Calculated properties

low-density a-InGaZnO4 (ρ = 4.75 g/cm³), O atom (bonded to 2 In and 1 Ga at 1.87 to 2.15 Å), defect-free, quenched sample 8 by LAK on r²SCAN geometries (remark: such values missed their lab check; a learned potential made the glass) => ¹⁷O quadrupole coupling C_Q (eQV_zz/h) 4.55 MHz